{"formula": "Ca3Ag2Zn(101) surface", "sg": "P4/mmm, tetragonal", "case": "d_slab = 10.3 Å", "xc": "r2SCAN", "mean density of states in a window of roughly ±0.2 eV centred on EF [states/eV per atom]": 0.668}
{"formula": "Ta2MoGa", "sg": "P4/mmm", "case": "(110) surface, 7.0 Å film", "xc": "PBEsol", "mean density of states in a window of roughly ±0.2 eV centred on EF [states/eV per atom]": 0.729}
{"formula": "Ta3AsP2", "sg": "P-6m2", "xc": "LDA", "mean density of states in a window of roughly ±0.2 eV centred on EF [states/eV per atom]": 0.167}
{"formula": "Mo4GaGeC2(11-20) surface", "sg": "P-6m2, hexagonal", "case": "d_slab = 7.7 Å", "xc": "r2SCAN", "mean density of states in a window of roughly ±0.2 eV centred on EF [states/eV per atom]": 0.553}
{"formula": "Hf4TiN5(100) surface", "sg": "I4/m, tetragonal", "case": "d_slab = 7.0 Å", "xc": "r2SCAN", "mean density of states in a window of roughly ±0.2 eV centred on EF [states/eV per atom]": 0.425}
{"formula": "CoPd", "case": "(0001) film, about 8 Å thick ({111} on the underlying cubic axes)", "xc": "LDA", "mean density of states in a window of roughly ±0.2 eV centred on EF [states/eV per atom]": 1.131, "spin polarization around the Fermi energy [%]": -58.33, "maximum local spin moment [μB]": 1.777}
{"formula": "CaLa2Ni4Ga2", "sg": "C2/m", "case": "(110) surface, 7.6 Å film", "xc": "PBEsol", "mean density of states in a window of roughly ±0.2 eV centred on EF [states/eV per atom]": 0.765}
{"formula": "Rh3Ga", "case": "(111)-oriented film, approximately 13 Å thick, with In on the outermost Ga sites", "xc": "HSE06", "mean density of states in a window of roughly ±0.2 eV centred on EF [states/eV per atom]": 0.648}
{"formula": "HfTi4C2N3(110) surface", "sg": "I4mm, tetragonal", "case": "d_slab = 4.3 Å", "xc": "PBEsol", "mean density of states in a window of roughly ±0.2 eV centred on EF [states/eV per atom]": 0.404}
{"formula": "AuAg2In", "sg": "I-4m2, tetragonal", "xc": "rVV10", "mean density of states in a window of roughly ±0.2 eV centred on EF [states/eV per atom]": 0.293, "mean magnitude of the group velocity on the Fermi surface [10⁵ m/s]": 12.70}
{"formula": "Sc6Al2O(111) surface", "sg": "Fm-3m, cubic", "case": "d_slab = 15.2 Å", "xc": "r2SCAN+rVV10", "mean density of states in a window of roughly ±0.2 eV centred on EF [states/eV per atom]": 1.107}
{"formula": "Sc6RhAs2", "sg": "P-62m, hexagonal", "xc": "r2SCAN", "mean density of states in a window of roughly ±0.2 eV centred on EF [states/eV per atom]": 1.274}
{"formula": "SrCd2", "sg": "Imma", "case": "(110) surface, 8.5 Å film", "xc": "r2SCAN", "mean density of states in a window of roughly ±0.2 eV centred on EF [states/eV per atom]": 0.678}
{"formula": "YbCr2Si2", "sg": "I4/mmm, tetragonal", "xc": "PBEsol", "remark": "doubtful", "mean density of states in a window of roughly ±0.2 eV centred on EF [states/eV per atom]": 1.277}
{"formula": "MnIr4(110) surface", "sg": "I4/m, tetragonal", "case": "d_slab = 12.7 Å", "xc": "PBEsol", "remark": "not the ground state", "mean density of states in a window of roughly ±0.2 eV centred on EF [states/eV per atom]": 1.085, "spin polarization around the Fermi energy [%]": 12.46, "maximum local spin moment [μB]": 2.696}
{"formula": "ScHfAg(110) surface", "sg": "Pnma, orthorhombic", "case": "d_slab = 8.5 Å", "xc": "HSE06", "mean density of states in a window of roughly ±0.2 eV centred on EF [states/eV per atom]": 0.566}
{"formula": "MgIrRhAl(110) surface", "sg": "F-43m, cubic", "case": "d_slab = 8.5 Å", "xc": "PBEsol", "remark": "doubtful", "mean density of states in a window of roughly ±0.2 eV centred on EF [states/eV per atom]": 0.613}
{"formula": "Pd4Ag(10-11) surface", "sg": "R-3m, rhombohedral", "case": "d_slab = 7.1 Å", "xc": "HSE06", "mean density of states in a window of roughly ±0.2 eV centred on EF [states/eV per atom]": 0.773}
{"formula": "Ta2Mo(100) surface", "sg": "C2/m, monoclinic", "case": "d_slab = 16.0 Å", "xc": "N12", "mean density of states in a window of roughly ±0.2 eV centred on EF [states/eV per atom]": 1.074}
{"formula": "Pt3Pd", "sg": "P63/mmc", "case": "(0001) surface, 9.3 Å film", "xc": "LDA", "remark": "doubtful", "mean density of states in a window of roughly ±0.2 eV centred on EF [states/eV per atom]": 1.892}
{"formula": "SrMg2PtGa(100) surface", "sg": "I4mm, tetragonal", "case": "d_slab = 6.6 Å", "xc": "MVS", "remark": "doubtful", "mean density of states in a window of roughly ±0.2 eV centred on EF [states/eV per atom]": 0.438}
{"formula": "BaSr2Zn(110) surface", "sg": "P4/mmm, tetragonal", "case": "d_slab = 8.4 Å", "xc": "PBEsol", "remark": "doubtful", "mean density of states in a window of roughly ±0.2 eV centred on EF [states/eV per atom]": 1.208}
{"formula": "ZrIrSi", "case": "(100)-oriented film, approximately 13 Å thick, with Sn on the outermost Si sites", "xc": "PBEsol", "mean density of states in a window of roughly ±0.2 eV centred on EF [states/eV per atom]": 0.718}
{"formula": "La3Ag2Zn(101) surface", "sg": "P4/mmm, tetragonal", "case": "d_slab = 10.6 Å", "xc": "HSE06", "remark": "doubtful", "mean density of states in a window of roughly ±0.2 eV centred on EF [states/eV per atom]": 0.792}
{"formula": "KCuFCl2(100) surface", "sg": "I4/mcm, tetragonal", "case": "d_slab = 7.0 Å", "xc": "PBEsol", "mean density of states in a window of roughly ±0.2 eV centred on EF [states/eV per atom]": 0.190}
{"formula": "Ni2AgCu5", "sg": "Pmm2", "case": "(110) surface, 6.2 Å film", "xc": "GAM", "mean density of states in a window of roughly ±0.2 eV centred on EF [states/eV per atom]": 0.519}
{"formula": "Ir6Al2B(111) surface", "sg": "Fm-3m, cubic", "case": "d_slab = 4.5 Å", "xc": "PBEsol", "mean density of states in a window of roughly ±0.2 eV centred on EF [states/eV per atom]": 0.977}
{"formula": "YScInAl(110) surface", "sg": "F-43m, cubic", "case": "d_slab = 5.0 Å", "xc": "r2SCAN+SOC", "mean density of states in a window of roughly ±0.2 eV centred on EF [states/eV per atom]": 0.929}
{"formula": "HfPdCuGa", "sg": "F-43m, cubic", "xc": "HLE17", "mean density of states in a window of roughly ±0.2 eV centred on EF [states/eV per atom]": 0.346, "mean magnitude of the group velocity on the Fermi surface [10⁵ m/s]": 4.975}
{"formula": "NiI3", "sg": "R-3", "case": "sheet, 1 layer", "xc": "r2SCAN+rVV10", "remark": "doubtful: the cells may differ in a second way, such as a distortion that only some of them made, so their differences needn't come from the stated change", "mean density of states in a window of roughly ±0.2 eV centred on EF [states/eV per atom]": 0.790}
{"formula": "ScZr5Rh6", "sg": "Cmmm", "case": "(010) surface, 20.7 Å film", "xc": "HSEsol", "mean density of states in a window of roughly ±0.2 eV centred on EF [states/eV per atom]": 0.624}
{"formula": "RuSn4", "sg": "Ccce, orthorhombic", "xc": "PBEsol", "remark": "doubtful", "mean density of states in a window of roughly ±0.2 eV centred on EF [states/eV per atom]": 0.546}